{"formula": "BiInS2Se", "sg": "P2_1/m, monoclinic", "xc": "DFT-HSE06", "calculated least direct gap [eV]": 1.93, "calculated band gap with spin-orbit coupling [eV]": 1.35, "calculated least direct gap with spin-orbit coupling [eV]": 1.41}
{"formula": "CuScTe2", "sg": "P2/m, monoclinic", "xc": "DFT-HSE06", "calculated least direct gap [eV]": 0.94, "calculated band gap with spin-orbit coupling [eV]": 0.17, "calculated least direct gap with spin-orbit coupling [eV]": 0.66}
{"formula": "LiMn2S4", "sg": "P2/m", "xc": "DFT-HSE06", "calculated least direct gap [eV]": 0.72}
{"formula": "CaGeO5Zr", "sg": "C2/c, monoclinic", "xc": "DFT-HSE06", "calculated least direct gap [eV]": 5.67, "calculated band gap with spin-orbit coupling [eV]": 5.66}